Within PBE, Sr₄SSe₃ [R3̄m, rhombohedral] (-0.5% uniaxial strain along [11-20]) (remark: doubtful) is found to have a CBM effective mass of 0.40 m0.